Computed values

| compound | space group | functional | result |
|---|---|---|---|
| BaGa | Pnma | DFT (r2SCAN) | optical absorption per unit volume of a small spherical particle in water between 400 and 700 nm 15 μm²/μm³; optical absorption per unit volume of a small spherical particle in water between 700 and 1350 nm 4.9 μm²/μm³ |
| NO$_2$Tl | P3$_1$21 | DFT (r2SCAN) | number of 6s electrons per thallium atom in filled states 1.9; occupied Tl 6s band center relative to the valence band maximum -3.48 eV; number of 6p electrons per thallium atom in filled states 0.6; occupied Tl 6p band center relative to the valence band maximum -3.89 eV; number of 2p electrons per nitrogen atom in filled states 2.5; occupied N 2p band center relative to the valence band maximum -6.29 eV |
| AlSc$_5$Zn$_4$ | P4/mmm | DFT (r2SCAN) | E$_f$ -0.4 eV/atom |
| BaBi$_3$Fe$_3$O$_{12}$Ti | R3 | hybrid DFT (HSE06) | calculated E$_g$ 3.5 eV |
| AgBr$_4$CoTl | I$\bar{4}$ | r²SCAN+U+rVV10 | valence-band hole effective mass within the ab plane 2.2 m0; c-axis hole mass m$_h$,c 9.1 m0 |
| TaNb2W3 | P4/mmm | DFT (r2SCAN) | volume 17 Å^3/atom |
| Na2HPO3 | P21/c | r²SCAN shifted to the HSE06 gap | long-wavelength index of refraction 1.54; ε$_{inf}$ 2.37; refractive index n (λ = 589 nm) 1.55; double refraction at long wavelengths 0.010; Δn at 589 nm 0.010; Abbe number (ν$_d$) 65 |
| CuI$_2$O$_2$Sr$_2$ | I4/mmm | r²SCAN+rVV10 | electron effective mass in the ab plane 0.75 m0 |